Calculated properties

rev-vdW-DF2 predicts that the reaction Co(CO)4* + O* → Co(CO)3* + CO2* on Co(0001) (remark: this method puts whole depositions too far uphill; a ligand is bound by another atom than usual) has a reaction energy E_rxn, non-interacting separate adsorbates of 1.12 eV. HSE06-D3(BJ)//r²SCAN+rVV10 with a CCSD(T) cluster correction predicts that the etch step (*O)SiF3 + HCl(g) + NH3(g) → *OH + NH3(g) + SiClF3(g) (HCl breaking the last Si-O back bond, with NH3 as the proton's relay; once the site has reacted with 2 HF) on amorphous SiO2 with 4.1 OH per nm² (at the Si that starts bonded to F at 1.56, F at 1.57, F at 1.57 and O at 1.60 Å, whose 1.60 Å bond breaks, 1.45 nm² cell) (remark: not checked against measurements; one patch of a glass that a learned potential made; one site of one small amorphous model; the surface is metastable, as it has a lower form) has an E(separated products) − E(separated reactants) of 0.43 eV. r²SCAN+rVV10//rev-vdW-DF2 gives the elementary step *MoOCl4 → *MoCl4 + *O on tetragonal-phase MoSi2(110) with mixed Mo/Si termination (remark: this method puts whole depositions too far uphill) a reaction energy E_rxn, non-interacting separate adsorbates of -1.09 eV. RPBE//rev-vdW-DF2 predicts that the reaction SiH3Cl* → SiH2Cl* + H* on Si-terminated C54-TiSi2(111) precovered with 3.7 N(CH3)2 per nm² (1.36 nm² cell) (remark: not checked against measurements; an adsorbed state may be short-lived; it may split as it lands; the layer rearranges into a higher form than its reference, and a lower one may exist) has a reaction energy E_rxn, non-interacting separate adsorbates of 0.16 eV. r²SCAN+rVV10//rev-vdW-DF2 gives CO(ads) → C(ads) + O(ads) on Mo(110) covered with 8.9 Cl atoms nm⁻² (periodic surface cell of 1.12 square nanometres) (remark: not checked against measurements; the surface itself rearranges; the layer rearranges into a higher form than its reference, and a lower one may exist) a reaction energy E_rxn, non-interacting separate adsorbates of -1.63 eV. RPBE//rev-vdW-DF2 gives the reaction CH3CHCH2* → CH2CHCH2* + H* on Al-terminated NiAl(100) (remark: not checked against measurements) a reaction energy E_rxn, non-interacting separate adsorbates of -0.16 eV. r²SCAN+rVV10//rev-vdW-DF2 predicts that the H-transfer step from adsorbed N2H4 to the Ir(100) surface, N2H4* → NH2NH* + H* (remark: not checked against measurements) has a reaction energy E_rxn, non-interacting separate adsorbates of -0.48 eV. optB88-vdW//rev-vdW-DF2 gives the BF(a) → B(a) + F(a) dissociation step on the Rh(100) facet (remark: not checked against measurements) a reaction energy E_rxn, non-interacting separate adsorbates of 0.98 eV. rev-vdW-DF2 predicts that the reaction SiH3Cl* → SiH2Cl* + H* on Co/Si-terminated CoSi(100) precovered with 1.9 (Cp) per nm² (1.56 nm² cell) (remark: not checked against measurements; it may split as it lands) has a reaction energy E_rxn, non-interacting separate adsorbates of -0.11 eV. optB88-vdW//rev-vdW-DF2 predicts that the reaction SiH2I2* → SiHI2* + H* on Si-terminated NbSi2(10-12) precovered with 5.2 I per nm² (1.53 nm² cell) (remark: not checked against measurements; the surface itself rearranges) has a reaction energy E_rxn, non-interacting separate adsorbates of -0.16 eV. r²SCAN+rVV10//rev-vdW-DF2 gives CNH2* → NH2* + C* on the (101) facet of θ-CuAl2, Al/Cu-terminated (remark: not checked against measurements; the surface itself rearranges) a reaction energy E_rxn, non-interacting separate adsorbates of -0.95 eV. RPBE//rev-vdW-DF2 predicts that the reaction Al(dmap)(CH3)2* → Al(dmap)(CH3)* + CH3* on Al/Cu-terminated η2-CuAl(001) (axes b < c < a) (dmap: 1-dimethylamino-2-propoxide) (remark: this method puts whole depositions too far uphill) has a reaction energy E_rxn, non-interacting separate adsorbates of -0.56 eV. RPBE//r²SCAN+rVV10 gives the reaction I* + H* → HI(g) (recombinative desorption) at neighbouring atoms of two dimers in one row (Si-I and Ge-H) on otherwise clean Si(001)-2×1 (computational cell spanning 2.36 nm^2) (remark: not checked against measurements; a state with two lone dangling bonds may have a lower, spin-polarized form) an energy of reaction including desorption of the gaseous product of 1.54 eV. optB88-vdW//rev-vdW-DF2 predicts that the dissociation of adsorbed Mo(NH3)P(PF3) into adsorbed Mo(NH3)(PF3) and P on Mo/N-terminated β-Mo2N(001) (remark: this method puts whole depositions too far uphill) has a reaction energy E_rxn, non-interacting separate adsorbates of 0.49 eV. optB88-vdW//rev-vdW-DF2 predicts that the reaction cyclo[CCCHCHCH]* → CCHCHCHC* on Pt(111) (remark: not checked against measurements) has a reaction energy E_rxn, non-interacting separate adsorbates of -1.33 eV. RPBE//r²SCAN+rVV10 predicts that the etch step (*Si)GeH2Cl + H(g) → *Si• + GeH3Cl(g) (H• breaking the last Ge-Si back bond, from the Ge side) on (111) surface of silicon with every outermost atom terminated by a single hydrogen atom (lateral cell size: 1.15 nm²) (remark: not checked against measurements) has an E(separated products) − E(separated reactants) of -1.21 eV, an E(adsorbed products) − E(separated reactants) of -1.12 eV and a desorption energy of the gas-phase product of -0.09 eV.